DFT results

1. OH-terminated amorphous SiO$_2$ (4.1 OH nm⁻²), reaction [C4H9O3P]H* + Hf(MeCp)2Me(OMe) → [C4H9O3P]Hf(MeCp)2(OMe)* + CH4 (Hf(MeCp)2Me(OMe) = methoxo(methyl)bis(methylcyclopentadienyl)hafnium) at a full inhibitor layer of butylphosphonic acid (bound by BuPO3H2 + OH* → PC4H10O3* + H2O; 3.4 per nm²), less one molecule per cell,, 1.45 nm² surface unit cell: optB88-vdW//r2SCAN+rVV10 (remark: not checked against measurements; one patch of a glass that a learned potential made; the slab has a lower form) ΔE$_r$ for forming the adsorbed products from the non-interacting reactants -2.69 eV, reaction energy including product desorption, relative to the separated reactants -2.40 eV
2. the reaction NH* → H* + N* on Al/Ni-terminated NiAl(110) precovered with 10.7 O per nm², 0.94 nm² cell: optB88-vdW//rev-vdW-DF2 (remark: not checked against measurements; the surface itself rearranges; the layer rearranges into a higher form than its reference, and a lower one may exist) reaction energy with each species adsorbed separately 0.15 eV
3. the reaction CH2CCH2* + O* → CH2CCH* + OH* on Mo(321): RPBE//rev-vdW-DF2 (remark: not checked against measurements) reaction energy with each species adsorbed separately -0.15 eV
4. the reaction MoCp2* → Mo(cyclo[CCHCHCHCH])(Cp)* + H* on Mo/N-terminated β-Mo2N(001): optB88-vdW//rev-vdW-DF2 (remark: this method puts whole depositions too far uphill) reaction energy with each species adsorbed separately -0.45 eV
5. bare tungsten(110), reaction Mo(CO)6 → Mo(CO)6* (between the inhibitors) at a full inhibitor layer of bis(dimethylamino)dimethylsilane (bound by SiMe2(NMe2)2 → SiC4H12N* + C2H6N*; 1.3 per nm²), 1.48 nm² surface unit cell: rev-vdW-DF2//r2SCAN+rVV10 (remark: not checked against measurements; the inhibitors move aside, over an unknown barrier) ΔE$_r$ for forming the adsorbed products from the non-interacting reactants -2.64 eV
6. CH$_3$NH$_2$* → CH$_3$* + NH$_2$* on HfSi(210) (Si-term., b < c < a): r2SCAN+rVV10//rev-vdW-DF2 (remark: not checked against measurements) reaction energy with each species adsorbed separately 0.10 eV
7. reaction Rh(acac)3* + H* → Rh(acac)2* + Hacac* on Rh(211), Hacac: acetylacetone (enol), acac: acetylacetonate: r2SCAN+rVV10//rev-vdW-DF2 (remark: this method puts whole depositions too far uphill; the slab's lower magnetic state isn't used) reaction energy with each species adsorbed separately -2.25 eV
8. OH-terminated amorphous Al$_2$O$_3$ (7.2 OH nm⁻²), reaction [C5H7O2]* + Hf(NMe2)4 → NMe2* + [C5H7O2]Hf(NMe2)3* (Hf(NMe2)4 = tetrakis(dimethylamido)hafnium) at a full inhibitor layer of acetylacetone (enol) (bound by Hacac + OH* → C5H7O2* + H2O; 3.6 per nm²), less one molecule per cell,, 1.11 nm² surface unit cell: r2SCAN+rVV10 (remark: not checked against measurements; one patch of a glass that a learned potential made; the slab has a lower form) ΔE$_r$ for forming the adsorbed products from the non-interacting reactants 0.44 eV
9. surface reaction Al(CH$_3$)$_3$Br_ads → Al(CH$_3$)$_3$_ads + Br_ads on Al$_3$Sc(111), Al/Sc termination: optB88-vdW//rev-vdW-DF2 (remark: this method puts whole depositions too far uphill; an adsorbate has partly split) reaction energy with each species adsorbed separately -0.35 eV
10. Si(111) with a monolayer of H (one on each outermost Si atom), etch step (*Si)SiHCl2 → *SiCl + SiHCl(g) (SiHCl leaving), 1.15 nm² supercell: RPBE//r2SCAN+rVV10 (remark: r2SCAN+rVV10 missed its lab check on desorption) reaction energy to separated products 1.79 eV
11. bare copper(111), reaction RuO4 → RuO4* (between the inhibitors) at a full inhibitor layer of butylphosphonic acid (bound by BuPO3H2 → PC4H10O3* + ½ H2; 5.4 per nm²), less one molecule per cell,, 1.48 nm² surface unit cell: r2SCAN+rVV10 (remark: not checked against measurements; the inhibitors move aside, over an unknown barrier; the reference layer relaxed to a lower form) ΔE$_r$ for forming the adsorbed products from the non-interacting reactants -2.20 eV
12. OH-terminated amorphous HfO$_2$ (6.7 OH nm⁻²), reaction HfCl4 → HfCl3* + Cl* at a full inhibitor layer of trimethoxy(propyl)silane (bound by Si(nPr)(OMe)3 + H* → SiC5H13O2* + CH4O; 2.5 per nm²), less one molecule per cell,, 1.19 nm² surface unit cell: rev-vdW-DF2//r2SCAN+rVV10 (remark: not checked against measurements; one patch of a glass that a learned potential made) ΔE$_r$ for forming the adsorbed products from the non-interacting reactants -1.05 eV